Simulation summary

Compound & Space group & System & Functional & Result \\
\hline
AlRh & C2/m & - & DFT-LDA & electronic DOS in a window of about ±0.2 eV centered on the Fermi energy 0.520 states/eV per atom \\
Ru2NiSnSi2 & P4/mmm & - & r2SCAN meta-GGA & electronic DOS in a window of about ±0.2 eV centered on the Fermi energy 0.365 states/eV per atom; G_Hill 59.38 GPa; Young's modulus (Voigt–Reuss–Hill average) 162.1 GPa; c11 353.9 GPa; c12 130.6 GPa; c13 134.9 GPa \\
Co2Se3 & P21/m & +1% uniaxial deformation along [001], cell otherwise fixed & DFT (PBEsol) & electronic DOS in a window of about ±0.2 eV centered on the Fermi energy 0.688 states/eV per atom; strain energy 0.594 meV per atom; uniaxial stress (+ tensile, − compressive) 1.238 GPa \\
Nb7Pt & I4/mmm & keeping the V7Pt lattice & SOGGA11 & electronic DOS in a window of about ±0.2 eV centered on the Fermi energy 0.674 states/eV per atom \\
Sr2Ir2GeSi & P4mm & - & DFT (PBEsol) & electronic DOS in a window of about ±0.2 eV centered on the Fermi energy 0.523 states/eV per atom \\
Ca2N2I & C2/c & - & BLYP & electronic DOS in a window of about ±0.2 eV centered on the Fermi energy 0.403 states/eV per atom \\
Pd2Se3 & R-3m & - & HSEsol & electronic DOS in a window of about ±0.2 eV centered on the Fermi energy 0.435 states/eV per atom \\
Mg4Pt3In & P4/mmm & - & vdW-DF-cx & electronic DOS in a window of about ±0.2 eV centered on the Fermi energy 0.310 states/eV per atom \\
B2 RhIn & - & [111] axis strained uniaxially by +1.5% & r2SCAN+rVV10 & electronic DOS in a window of about ±0.2 eV centered on the Fermi energy 0.583 states/eV per atom; mean magnitude of the group velocity on the Fermi surface 3.901 10⁵ m/s; strain energy 2.266 meV per atom; uniaxial stress (+ tensile, − compressive) 2.980 GPa \\
UNi4In & F-43m & - & PBEsol+SOC & electronic DOS in a window of about ±0.2 eV centered on the Fermi energy 1.506 states/eV per atom; largest single-site spin moment (m_max) 0.048 μ_B \\
L21 MnCo2Al & - & -0.8% isotropic strain within the (110) plane & r2SCAN meta-GGA & electronic DOS in a window of about ±0.2 eV centered on the Fermi energy 0.502 states/eV per atom; mean magnitude of the group velocity on the Fermi surface 1.796 10⁵ m/s; spin polarisation in the vicinity of the Fermi level 49.72 %; largest single-site spin moment (m_max) 2.751 μ_B \\
Cr3Fe3Ge2 & R32 & - & DFT (PBEsol) & electronic DOS in a window of about ±0.2 eV centered on the Fermi energy 1.185 states/eV per atom; spin polarisation in the vicinity of the Fermi level 5.08 %; largest single-site spin moment (m_max) 0.960 μ_B \\